Calculated properties

At the DFT (r2SCAN) level, double perovskite strontium nickel tungstate (I4/m, #87) shows a D_calc of 6.99 g cm⁻³ and an E_hull (compound itself excluded from the hull) of -28 meV atom⁻¹. In experiments on Sr2NiWO6 (tetragonal double perovskite, I4/m), the density is 6.97 g/cm³ (powder, nanostructure, 292 K, X-ray density, nanocrystalline, 49 nm crystallites, XRD Rietveld refinement).
At the DFT (r2SCAN) level, Hf4AlC2 (Cmcm) shows a D_calc of 11.38 g cm⁻³, an E_hull (compound itself excluded from the hull) of 69 meV atom⁻¹, an E_coh of 7.06 eV/atom and a DOS at the Fermi level of 0.39 per eV per atom.
At the DFT (r2SCAN) level, ZnNi2Tb2 (Immm, #71) shows a D_calc of 9.16 g cm⁻³, an E_hull (compound itself excluded from the hull) of -14 meV atom⁻¹ and a DOS at the Fermi level of 0.57 per eV per atom.
According to DFT (r2SCAN), Mg2GeSiP4 (I-4, #82) has a D_calc of 2.65 g cm⁻³, an E_hull (compound itself excluded from the hull) of 2 meV atom⁻¹ and an E_coh of 3.66 eV/atom.
According to r2SCAN+rVV10, MgSr2As2 (Ibam, #72) has a D_calc of 4.12 g cm⁻³, an E_hull (compound itself excluded from the hull) of 26 meV atom⁻¹ and an E_coh of 3.62 eV/atom.
At the DFT (r2SCAN) level, RhMg3Y (Cmcm, #63) shows a D_calc of 3.35 g cm⁻³, an E_hull (compound itself excluded from the hull) of 240 meV atom⁻¹, an E_coh of 3.10 eV/atom and a DOS at the Fermi level of 0.58 per eV per atom.
According to DFT (r2SCAN), Bi4Cd3Ba2 (Cmce, #64) has a D_calc of 8.28 g cm⁻³, an E_hull (compound itself excluded from the hull) of 14 meV atom⁻¹, an E_coh of 2.41 eV/atom and a DOS at the Fermi level of 0.33 per eV per atom.
According to DFT (r2SCAN), Sr2CaUO6 (P21/c) has a D_calc of 5.98 g cm⁻³, an E_hull (compound itself excluded from the hull) of -18 meV atom⁻¹ and an E_coh of 6.21 eV/atom.
According to r2SCAN+rVV10, MgCa3Se4 (P4/mmm, #123) has a D_calc of 3.90 g cm⁻³, an E_hull (compound itself excluded from the hull) of 34 meV atom⁻¹ and an E_coh of 4.49 eV/atom.
At the r2SCAN+rVV10 level, ordered Ba0.2Sr0.8O (R-3m, #166) shows a D_calc of 5.32 g cm⁻³, an E_hull (compound itself excluded from the hull) of 14 meV atom⁻¹ and an E_coh of 5.41 eV/atom.
At the DFT (r2SCAN) level, Sc5Se6 (C2/m, #12) shows a D_calc of 4.82 g cm⁻³, an E_hull (compound itself excluded from the hull) of 22 meV atom⁻¹, an E_coh of 5.13 eV/atom and a DOS at the Fermi level of 0.38 per eV per atom.
According to r2SCAN+rVV10, Cu13Si2 (P-1) has a D_calc of 8.56 g cm⁻³, an E_hull (compound itself excluded from the hull) of 27 meV atom⁻¹, an E_coh of 4.25 eV/atom and a DOS at the Fermi level of 0.27 per eV per atom.
According to DFT (r2SCAN), Pt5Ge (C2/m, #12) has a D_calc of 18.93 g cm⁻³, an E_hull (compound itself excluded from the hull) of 16 meV atom⁻¹, an E_coh of 5.58 eV/atom and a DOS at the Fermi level of 0.67 per eV per atom.
At the r2SCAN+rVV10 level, HgAgTeCl (Pbam, #55) shows a D_calc of 7.02 g cm⁻³, an E_hull (compound itself excluded from the hull) of 39 meV atom⁻¹ and an E_coh of 2.35 eV/atom.
At the DFT (r2SCAN) level, HfGd2O5 (Cmcm, #63) shows a D_calc of 7.42 g cm⁻³, an E_hull (compound itself excluded from the hull) of 55 meV atom⁻¹ and an E_coh of 7.30 eV/atom.
At the r2SCAN+rVV10 level, CdAs2 (cadmium diarsenide) (Pna21, #33) shows a D_calc of 5.37 g cm⁻³, an E_hull (compound itself excluded from the hull) of 23 meV atom⁻¹ and an E_coh of 2.59 eV/atom. As measured, CdAs2 (tetragonal, I4122) has a density of 5.64 g/cm³.